First-principles data

- Nb4RhPt3 in P4/mmm, Ti substituting for Nb (next to 4 Nb and 8 Pt), 1 in 16: r2SCAN+SOC density of states within about 0.4 eV of the Fermi energy 0.666 states/eV per atom
- ScFeSi in P4/nmm: DFT (LDA) density of states within about 0.4 eV of the Fermi energy 0.802 states/eV per atom
- PrNi<sub>4</sub>Cd in F-43m, Hg<sub>Cd</sub>, 1 in 4: DFT (PBEsol) density of states within about 0.4 eV of the Fermi energy 1.738 states/eV per atom, spin polarisation near the Fermi level 69.53 %, net spin magnetisation per cell 4.077 Bohr magnetons, maximum site-projected spin moment 1.631 Bohr magnetons
- Hf5Sn4 in P63/mcm, Bi substituting for Sn (8-fold site), 1 in 16: hybrid DFT (HSE06) density of states within about 0.4 eV of the Fermi energy 0.381 states/eV per atom
- D022 VAl3 in I4/mmm, Bi substituting for Al (site 1 of 2), 1 in 27: hybrid DFT (HSE06) (remark: doubtful: the average over energy may be far from the value at the Fermi level itself, and can even change the other way) density of states within about 0.4 eV of the Fermi energy 0.198 states/eV per atom
- La3AuAl3Si2 in P31m, neutral Al-on-Si antisite, 27-atom cell: vdW-DF-C09 density of states within about 0.4 eV of the Fermi energy 0.465 states/eV per atom
- CoAuCuSn<sub>3</sub> in P-3m1: r2SCAN+rVV10 density of states within about 0.4 eV of the Fermi energy 0.471 states/eV per atom
- AgBiF<sub>5</sub> in C2/c, Au<sub>Ag</sub>, 1 in 4: DFT (PBEsol) density of states within about 0.4 eV of the Fermi energy 0.214 states/eV per atom